## pseudowollastonite-type strontium metasilicate, uniaxial strain ε = +1.2% along [010]
B3PW91 results
computed bandgap energy: 6.74 eV

## BiCl6NS2 (Immm, orthorhombic)
GW (G0W0 from HSE06) results
computed bandgap energy: 3.04 eV

## ilmenite NiTiO3 (R-3), -2% uniaxial strain along [0001]
PBEsol+DMFT results
computed bandgap energy: 3.32 eV

## α-tantalum hemicarbide (P-3m1, trigonal), +1.12% shear, axes [1-100] and [0001]
DFT-r2SCAN results
computed bandgap energy: 0.00 eV
experimental value: unstrained Ta2C (P-3m1): band gap 0 eV (a metal, no gap)